DFT results

We ran WC on ordered Ta₀.₅Nb₀.₅C (P3m1) (constrained to the TaNbN₂ lattice) and found that its near-Fermi-level density of states (DOS, window half-width ≈ 0.2 eV) is 0.648 states/eV per atom and its average v_F is 4.201 10⁵ m/s.
We ran PW91 on Zr₄HgGeC₂ (P6̄m2) and found that its near-Fermi-level density of states (DOS, window half-width ≈ 0.2 eV) is 0.472 states/eV per atom.
When Mg₃CO (Cmme) (P = 8 GPa) is calculated with DFT (PBE), the near-Fermi-level density of states (DOS, window half-width ≈ 0.2 eV) is 0.090 states/eV per atom.
We ran DFT (LDA) on SrTiPt₂Ga₂ (Imm2) (P = 2 GPa) and found that its near-Fermi-level density of states (DOS, window half-width ≈ 0.2 eV) is 0.699 states/eV per atom.